Compound, Space group, Case, Method, Remark, Result
perovskite phase of SrTiO3, -, "(111) film at +1% biaxial strain, space group Cc, pseudocubic axes a ≤ b ≤ c, single domain at 0 K and fixed strain", r2SCAN+rVV10 with its own Born charges and ε∞, "this method missed its lab check; a very soft mode makes the permittivity uncertain normal to the film; functionals disagree over twofold along one direction; functionals disagree on how polar it is; the cell is polar, so this may be a frozen ferroelectric's response; omits the quantum motion that keeps real SrTiO3 non-polar", static dielectric constant ε_0 in the a direction 168; static dielectric tensor component ε_bb 355; static permittivity parallel to the c axis 290
wurtzite AlN with 8.33% Nd on the cation sublattice, -, "fully relaxed, single Al44Nd4N48 SQS", r2SCAN+rVV10, -, calculated density 3.819 g cm⁻³; effective polar phonon frequency perpendicular to the c axis 616 1/cm; c-axis effective polar phonon wavenumber 556 1/cm
the reaction CHCHC(O)CCHC* + O* → CCHC(O)CCHC* + OH* on Mo(110), -, -, rev-vdW-DF2, this method missed its lab check, activation barrier with respect to the separately adsorbed reactants 1.56 eV
single Rh atom on free-standing monolayer 1H-MoS2 doped with O at both S sites of one column, -, relaxed adsorption geometry, r2SCAN+rVV10, -, net atomic charge of Rh from Bader analysis 0.38 e; site-projected moment of Rh (Hirshfeld scheme) 0.91 μB; total magnetization 1 μB; shortest Rh–O interatomic distance 2.22 angstrom; shortest Rh–S interatomic distance 2.25 angstrom; shortest Rh–Mo interatomic distance 2.66 angstrom
slab of Si(111) whose top-layer atoms are each capped with one H, -, "etch step (*Si)3Si• + SF6(g) → (*Si)3SiF + SF5(g) (the dangling bond taking F from SF6), supercell cross-section 1.15 nm²", HSE06-D3(BJ)//r2SCAN+rVV10, not checked against measurements, E_ads of the reactant (negative if bound) -0.19 eV; E(separated products) − E(separated reactants) -1.35 eV; energy of the adsorbed products relative to the separated reactants -1.60 eV; energy required to desorb the volatile reaction product 0.25 eV
gas-phase dissociative electron attachment e⁻ + Ni(OH)(acac) → Ni(acac)⁻ + OH, -, acac: acetylacetonato, r2SCAN-D4//ωB97X-D3(BJ), not checked against measurements, 0 K thermochemical threshold energy 3.19 eV
dissociative electron attachment to gas-phase MoH(CO) producing MoH⁻ and CO, -, -, r2SCAN-D4//ωB97X-D3(BJ), not checked against measurements; a ground state's spin is unsure, 0 K thermochemical threshold energy 0.68 eV
Al(N(CH3)2)Cl/CoAl(110) (Al/Co termination), -, -, rev-vdW-DF2, this method missed its lab check, "formation energy relative to Al(s), CH4(g), NH3(g), HCl(g) and H2(g) -1.59 eV"
perovskite phase of GdScO3, -, "(001)-oriented film under -3% biaxial strain, space group P21/m, pseudocubic setting with a ≤ b", PBEsol on r2SCAN+rVV10 geometries, not checked against measurements, mean Born dynamical charge of oxygen in the a direction -2.75 e; mean Born effective charge Z*_bb of O -2.51 e; mean cc component of the Born effective charge tensor of O -2.68 e
a-InGaZnO (In:Ga:Zn = 3:1:1), -, "O atom (neighbours Ga at 1.88 Å (which has 4 O), In at 2.13 Å (5 O), In at 2.20 Å (5 O), In at 2.59 Å (4 O); 2.74 Å from the defect) at an O vacancy (charge 0; the missing O was bonded to 2 In and 1 Zn; nearest metals In at 2.0 Å, Zn at 2.1 Å, In at 2.6 Å, In at 2.7 Å and Ga at 3.4 Å)", r²SCAN, not checked against measurements; a learned potential made the glass; it may ionize in a larger cell; with the core hole its sign may differ, initial-state chemical shift of the O 1s binding energy from its mean in the defect-free film 1.07 eV; defect-induced initial-state shift in the O 1s binding energy of the same atom 0.30 eV
NbAs, I4_1md, "free-standing 0.59 nm thick (001) film, asymmetric slab of 4 atomic layers, ordered H adlayer (8.3 atoms/nm²) on the Nb-terminated top surface", r²SCAN, "not checked against measurements; magnetic here, unlike the bulk, perhaps spuriously", "E_ads per H atom (vs. ½ H2, negative = exothermic, ZPE excluded) -0.71 eV"
monolayer MoSe2 on a polar monolayer of α-In2Se3-type In2S3, -, "2×2 on √3×√3 cells, rotated by 30°, the polar layer strained to fit, the polar layer's dipole away from MoSe2, which lies on its sixfold side", rev-vdW-DF2, "not checked against measurements; rough, as the gap is nearly or fully closed", VB offset (positive when the MoSe2 edge lies above the polar layer's) 1.309 eV; MoSe2 VBM with respect to the vacuum level below the polar layer -4.353 eV; E_CB of MoSe2 on the vacuum scale (zero in the vacuum beneath the polar layer) -2.825 eV
Mo-site Zr in free-standing 2H-MoTe2 single layer, -, -, rev-vdW-DF2, not checked against measurements, "E_form (neutral, hcp Zr and bcc Mo references) -0.83 eV"
an isolated pair of neutral Ne and Ir atoms, -, "lowest electronic state found, head-on collision, by centre-of-mass energy", scalar-relativistic PBE0, "not checked against measurements; lacks spin-orbit coupling, which matters here", internuclear separation at closest approach for E = 1 eV 2.066 angstrom; internuclear separation at closest approach for E = 3 eV 1.750 angstrom; internuclear separation at closest approach for E = 10 eV 1.456 angstrom; internuclear separation at closest approach for E = 30 eV 1.218 angstrom; internuclear separation at closest approach for E = 100 eV 0.961 angstrom
α-quartz GeO2, P3_121, "interstitial hydrogen atom paired with an interstitial hydrogen atom, lowest-energy configuration for each charge state", HSE, the pair may not be bound; not checked against measurements, "lowest principal value of the elastic dipole tensor for q = +2, E_F = E_VBM (positive = expansive) -3.3 eV; middle principal elastic dipole moment at charge +2, Fermi level at VBM (sign convention: positive expands the crystal) -0.7 eV; highest elastic dipole principal value for the defect with charge +2, Fermi level at the top of the valence band (expansion positive) 3.3 eV"
CCCCC* fragmentation step giving CCC* + C2* on an Ru(10-15) slab, -, -, harmonic transition-state theory on rev-vdW-DF2, this method missed its lab check on barriers, "log10 k_fwd (s⁻¹) at 200 °C 5.6; log10 k_fwd (s⁻¹) at 300 °C 7.0; log10 k_fwd (s⁻¹) at 400 °C 8.0; log10(k_rev/s⁻¹) at 300 °C, per site at unit coverages -1.1"